At the r2SCAN+U shifted to the HSE06 gap level, SrMn2(PO4)2 (space group P-1) shows a refractive index at 589 nm (at 28° from a) of 1.67, a refractive index at 589 nm (at 54° from c) of 1.68 and a refractive index at 589 nm (at 41° from b) of 1.68.
According to r²SCAN, BaSr2Au4 (space group I-42d) has a colour CIELAB (L*) of 58, a colour CIELAB (a*) of 3, a colour CIELAB (b*) of -9 and a colour CIELAB (C*) of 10.